Computed values

We ran r2SCAN with hybrid band edges on a-Ca0.8Hf0.2O1.2 on a GaN substrate (remark: a learned potential made the glass) and found that its hole barrier is 0.716 eV.

We ran r2SCAN+rVV10 on PdTe(10-10) [P63/mmc] with a Mg(0001) [P63/mmc] overlayer and found that its work of separation is 1.40 J/m², its shortest distance across is 2.55 Å and its contact potential is -1.09 eV.

When a bilayer with Mo0.25W0.75Se2 on top of MoSeTe is calculated with r2SCAN+rVV10 with HSE06 band edges, the electron barrier from the lower sheet into the upper is -0.171 eV.

When GaAs(100) [F-43m] with a BaTiO3(100) [Amm2] overlayer, lattice match 2 is calculated with r2SCAN+rVV10, the work of separation is 1.31 J/m², the shortest distance across is 1.87 Å and the interface dipole is -0.128 eV.

We ran r2SCAN+rVV10 on AuIn2(111)/1L-GaTe and found that its unrelaxed work of separation is 0.345 J/m², its spacing is 3.03 Å, its work function of the contact is 4.22 eV and its change of vacuum level on adding the sheet is -0.132 eV.

When I4/mmm HfH2(112) on I4/mcm Fe2B(101) is calculated with r2SCAN+rVV10, the work of separation is 3.39 J/m², the shortest distance across is 1.71 Å and the contact potential is -0.787 eV.

When I-42m Cu2HgGeS4(110) on P2/c ScTaO4(110) is calculated with r2SCAN+rVV10 with HSE06 band edges, the valence offset (film less substrate) is 2.56 eV and the conduction offset (film less substrate) is -2.15 eV.

When AlEr2Si3 (Pnma) is calculated with r2SCAN meta-GGA, the density is 6.32 g/cm³, the energy above competing phases is 24 meV/atom and the states at Fermi level is 0.57 per eV per atom.

We ran r2SCAN+rVV10 on CaO2(001) [I4/mmm] with an Au(100) [Fm-3m] overlayer and found that its shortest distance across is 2.72 Å and its interface dipole is 0.918 eV.

We ran r2SCAN+rVV10 on Ag(111) on Mo2C(110) (ζ-Fe2N structure) and found that its work of separation is 2.58 J/m², its work of adhesion (at most twice the metal's surface energy) is 2.48 J/m², its contact angle is 0 degrees and its spacing is 2.08 Å.

When the PrOBr(001) [P4/nmm]/Ge(110) [Fd-3m] heterojunction, lattice match 2 is calculated with r2SCAN+rVV10 with HSE06 band edges (remark: 4f levels left out), the valence offset (film less substrate) is -3.04 eV and the conduction offset (film less substrate) is 1.66 eV.

When the Sb2Se3(100) [Pnma]/AlGaAs2(100) [P-4m2] [zincblende (110)] heterojunction is calculated with r2SCAN+rVV10 with HSE06 band edges, the valence offset (film less substrate) is -0.752 eV and the conduction offset (film less substrate) is -1.16 eV.